First-principles data

Crystal	Symmetry	Case	Method	Remark	Surface energy [J/m2]
TiBrCl	P4/nmm	(100) surface, 6.6 Å film	SevenNet-l3i5 (machine-learned potential)	-	-0.07
chalcostibite CuSbS$_{2}$	-	(010) surface, film thickness 9.6 Å	PET-OMat-S (machine-learned potential)	-	0.28
cubic AlN	#216	(110) surface, film thickness 15.6 Å	GGA-PBE	-	2.22
L12 Ni$_{3}$Fe	#221	(111) surface, film thickness 10.2 Å	EAM (force field)	-	1.74
BiSb	P21/m	(010) surface, 13.4 Å film	PET-OMat-S (machine-learned potential)	-	0.39
Li$_{4}$WO$_{4}$	#87	(101) surface, film thickness 8.8 Å	GGA-PBE	-	0.35
Au$_{3}$In$_{2}$Sb	#12	(010) surface, film thickness 7.9 Å	GGA-PBE	doubtful: it includes the strain energy of another functional's geometry	0.30
orthorhombic NiGe	-	(010) surface, film thickness 3.5 Å	LDA	-	1.64